bare Pt(111), ordered monolayer of the phosphonic acid C18H39O3P (R-PO(OH)2 → RPO3H* + ½ H2, R = octadecyl), 5 molecules per nm², 1 per cell
functional: rev-vdW-DF2
remark: this kind of calculation missed its lab check; such tilts were far too large; includes a rearrangement of the surface
chain tilt θt away from the perpendicular to the surface: 33 °

uncoated ZrN(100) substrate, ordered monolayer of the thiol C8H18S (R-SH → RS* + ½ H2, R = octyl), 3.18 molecules per nm², 1 per cell
functional: rev-vdW-DF2
remark: this kind of calculation missed its lab check; such tilts were far too large
chain tilt θt away from the perpendicular to the surface: 56 °

uncoated GaN(101̄0) substrate, ordered monolayer of the thiol C11H25NS (R-SH → RS* + H*, R = 11-aminoundecyl, H* on a surface anion), 3.04 molecules per nm², 1 per cell
functional: rev-vdW-DF2
remark: this kind of calculation missed its lab check; such tilts were far too large
chain tilt θt away from the perpendicular to the surface: 58 °

bare wurtzite ZnO(10-10), ordered monolayer of the carboxylic acid C7H5F9O2 (R-COOH → RCOO* + H*, R = 1H,1H,2H,2H-perfluorohexyl, H* on a surface anion), 2.98 molecules per nm², 1 per cell
functional: rev-vdW-DF2
remark: this kind of calculation missed its lab check; such tilts were far too large
chain tilt θt away from the perpendicular to the surface: 49 °

bare Ni(111), ordered monolayer of the thiol C8H18S (R-SH → RS* + ½ H2, R = octyl), 4.81 molecules per nm², 1 per cell
functional: rev-vdW-DF2
remark: this kind of calculation missed its lab check; such tilts were far too large
chain tilt θt away from the perpendicular to the surface: 36 °

bare Au(111) substrate, ordered monolayer of the thiol C6H5F9S (R-SH → RS* + ½ H2, R = 1H,1H,2H,2H-perfluorohexyl), 2.29 molecules per nm², 1 per cell
functional: rev-vdW-DF2
remark: this kind of calculation missed its lab check; without the metal adatoms that real thiolates bind; such tilts were far too large; without the herringbone reconstruction
chain tilt θt away from the perpendicular to the surface: 64 °

bare Al(111) substrate, ordered monolayer of the carboxylic acid C19H38O2 (R-COOH → RCOO* + ½ H2, R = octadecyl), 4.84 molecules per nm², 1 per cell
functional: rev-vdW-DF2
remark: this kind of calculation missed its lab check; such tilts were far too large
chain tilt θt away from the perpendicular to the surface: 35 °